As measured, Sn (β, I41/amd) has a bulk modulus of 58.2 GPa (293 K). When lonsdaleite-type Sn is calculated with GFN1-xTB (tight binding), the bulk elastic modulus is 58 GPa. We ran GW (G0W0@r²SCAN) on RbKN6 (space group I422) and found that its theoretical energy band gap is 7.30 eV. We ran HSE06 hybrid DFT on tetragonal CsAu₂PO₄ (space group I4̄2m) and found that its theoretical minimum direct band gap is 2.011 eV. When tetragonal NiCu₄Ag₄ (space group I4/mmm) is calculated with HSE06 hybrid DFT, the theoretical energy band gap is 0.00 eV. We ran DFT (PBEsol) on Co2BiSbO6 (space group R-3) (spins ferromagnetic) and found that its mean density of states in a window of roughly ±0.2 eV centred on E_F is 0.762 states/eV per atom, its spin polarization ratio near the Fermi energy is -99.98 % and its max. atomic spin moment m_s is 2.519 μ_B. We ran SCAN on hexagonal NbAuAl (space group P6₃/mmc) and found that its E_f is -0.52 eV atom⁻¹. When cubic Li₉NTe₃ (space group Pm3̄m) is calculated with DFT (PBEsol), the m_e* is 0.31 mₑ. When Pd4AuCuSn2 (space group Pmmm) is calculated with DFT (PBEsol), the θ_D from the mean sound velocity is 232.2 K. We ran mBJ on tetragonal LaScAl₂O₆ (space group P4/mmm) and found that its directional harmonic mean hole mass ⟨1/m_h*⟩⁻¹ is 0.887 mₑ. When rhombohedral Mg₂Zn₅S₇ (space group R3m) is calculated with DFT (PBEsol), the m_e* is 0.19 mₑ. We ran DFT-LDA on h-BN (space group P63/mmc) (-2.4% uniaxial strain along [1-100]) and found that its m_e* is 0.50 mₑ. We ran PBEsol+DMFT on tetragonal TiNb₂Pb (space group P4₂/mmc) and found that its long-time d-shell moment in the paramagnet (maximum over sites) is 0.406 μ_B, its max. instantaneous d moment is 1.760 μ_B and its quasi-particle mass in units of the bare band mass is 1.246. When orthorhombic Cs₂AuBi (space group Cmcm) (biaxial ε_∥ = -1.5%, (100) plane) is calculated with DFT (PBEsol), the volume per atom is 41.4 Å^3/atom. We ran revPBE0 on orthorhombic Pb₄SSe₃ (space group Cmmm) and found that its theoretical minimum direct band gap is 1.444 eV. When Y3Si (space group R-3m) is calculated with revTPSS (remark: doubtful: it includes the strain energy of another functional's geometry), the E_f is -0.18 eV atom⁻¹. When WAu3 (space group Pmmn) (+1.5% uniaxial strain along [010], other dimensions held) is calculated with HSE06 hybrid DFT, the mean density of states in a window of roughly ±0.2 eV centred on E_F is 0.808 states/eV per atom, the E(ε) − E(0) is 2.652 meV/atom and the longitudinal stress in uniaxial tension (+) or compression (−) is 3.263 GPa.